Computed values

## O vacancy near the interface of SiO2 on 4H-SiC, polar (0001)/(000-1) faces, 2.5 Å into amorphous SiO2 from interface 2 (C face, (000-1), of 4H-SiC), site bonded to 2 Si
TASK results
remark: one site in one model; one charge is only metastable; the same calculation in HSE06 missed its lab check
transition level above valence band of 4H-SiC (+1/0): -0.46 eV
transition level above valence band of 4H-SiC (0/-1): 3.64 eV
transition level above valence band of 4H-SiC (-1/-2): 3.87 eV